First-principles data

When Pt2Ga2Bi (space group #139) is calculated with DFT (r2SCAN), the field gradient Vzz (Ga) is -1.08 ×10²¹ V/m², the field gradient's asymmetry (Ga) is 0.00, the quadrupole coupling size (Ga) is 4.45 MHz, the highest NQR line (Ga) is 2.22 MHz, the field gradient Vzz (Bi) is 5.09 ×10²¹ V/m² and the field gradient's asymmetry (Bi) is 0.00. We ran r²SCAN+U shifted to the HSE06 gap on LiFe(SO4)2 (space group #4) and found that its onset of direct absorption at 1 per μm is 3.59 eV, its computed onset above band gap is 0.09 eV, its onset of direct absorption at 10 per μm is 3.68 eV, its direct absorption at 589 nm is 0.00 per μm and its efficiency of an ideal solar cell 0.5 μm thick by direct absorption is 1.0 %.